DFT results

Formula	System	Method	Remark	Result
reaction Me-amd* → CH3NC(CH3)NCH2* + H* on Al/Sc-terminated Al3Sc(111)	Me-amd: N,N'-dimethylacetamidinate	harmonic transition-state theory on rev-vdW-DF2	this method missed its lab check on barriers	log10 of the forward rate coefficient in s⁻¹ at 200 °C 3.5; log10 of the forward rate coefficient in s⁻¹ at 300 °C 5.1; log10 of the forward rate coefficient in s⁻¹ at 400 °C 6.3; log10 kb (s⁻¹ per site, unit coverages) at 300 °C 2.8
gas-phase EI fragmentation pathway GaBr2I + e⁻ → GaBrI + Br⁺ + 2e⁻	-	r2SCAN-D4//ωB97X-D3(BJ)	not checked against measurements	thermochemical threshold Eth(0 K) 15.24 eV
GeH4/C54-TiSi2(001), clean surface	coverage 0.64 per nm², reacted: split into GeH3 (on Si and Ti) and H (on Si and Ti), 1 Ge-H bond opened	r2SCAN+rVV10	not checked against measurements; the thin slab distorts; the surface is metastable, as it has a lower form; other products may be lower	adsorption energy of the reacted state relative to the gas-phase molecule (negative if exothermic) -1.32 eV
H-free amorphous silicon oxycarbide with 9 at.% C (Si42C10O64 model)	reaction Si-O + HCl → Si-Cl + H-O of one molecule with one Si-O bond, at one 1.7 Å bond picked for a low transition state, with the attacked Si bonded to 3 O and 1 C, and the leaving O to 2 Si at an angle of 125° to the bond	rev-vdW-DF2 on r2SCAN+rVV10 geometries	the same calculation in r2SCAN+rVV10 missed its lab check on reaction energies; the glass is a bond-switching model	energy change on reaction, starting from the free gas and the gas-free glass (negative when favoured) -0.64 eV